AMSET without the carriers' screening of phonons (r2SCAN's bands fitted to HSE06's, with spin-orbit coupling) predicts that AgZn2AlTe4 (I-42m) has a mobility of holes at 600 K by AMSET of 35 cm²/(V s), a peak power factor with holes at 600 K by AMSET of 14.9 μW/(cm K²), a Seebeck coefficient with 10¹⁹ holes per cm³ at 600 K by AMSET of 372 μV/K, a peak figure of merit with holes at 600 K for an assumed lattice of 0.59, a mobility of holes at 600 K by AMSET along the second-best axis of 34 cm²/(V s) and a rate at which polar phonons scatter holes in the pure crystal at 600 K of 82.5 per ps.